First-principles data

formula; case; method; remark; one third of the trace of the optical dielectric tensor
polar orthorhombic (Pca21) HfO2 with Si on 6.25% of the cation sites, with the dopants filling adjacent cation planes in turn, normal to the polar phase's b axis; stress-free, Hf30Si2O64 cell; HSE06 hybrid DFT; "not checked against measurements; the polar phase is strongly distorted"; 4.33
Dy-doped tetragonal (P42/nmc) HfO2 with Dy on 12.5% of cation sites and compensating vacancies on 3.12% of O sites; zero stress, one Hf28Dy4O62 special quasirandom structure (SQS); r2SCAN meta-GGA; "not checked against measurements; the tetragonal cell is distorted, and is tetragonal only on average; the cell is held, and may deform if free"; 4.63